Calculated properties

Calculations on Sr2AlSbO6 in Fm-3m (+2.25% uniaxial strain along [110], other dimensions held) with GGA-PBE yield a reciprocal of the direction-averaged inverse hole effective mass of 0.981 m₀, an energy difference ΔE with respect to the unstrained lattice of 5.212 meV/atom and a uniaxial stress (tension positive) of 6.333 GPa.
With r²SCAN, we obtain for LiRh₂Sn in No. 225 a density of states N(E) averaged over approximately EF ± 0.2 eV of 0.287 states/eV per atom and a mean Fermi velocity ⟨vF⟩ of 7.725 10⁵ m/s.